Simulation summary

Compound, Space group, Method, Result, measured
Au2Bi, "Fd-3m, cubic", DFT-PBEsol, theoretical bandgap 0.00 eV, "band gap 0 eV (a metal, no gap)"
AuCuSn2, "P3m1, trigonal", PET-OMat-S (machine-learned potential), volume 21.6 Å^3/atom, -